Simulation summary

1. Ga4Pd2RuY [R-3m, #166]: DFT-r2SCAN mean interband ε2 from 800 to 2500 nm 25
2. CoAl3 [C2/m]: DFT-r2SCAN mean interband ε2 from 800 to 2500 nm 20
3. B4NiYb [Pbam, #55]: DFT-r2SCAN mean interband ε2 from 800 to 2500 nm 35
4. Co4NiPt [Pmmm]: DFT-r2SCAN mean interband ε2 from 800 to 2500 nm 51